At the HSE level, BiInRb2Br4Cl2 [#1] shows an energy of mixing from Rb2InBiCl6 and Rb2InBiBr6 in the R3 structure of 1.418 meV/atom. According to HSE, BiInRb2Br5Cl [#1] has an energy of mixing from Rb2InBiCl6 and Rb2InBiBr6 in the R3 structure of 0.387 meV/atom.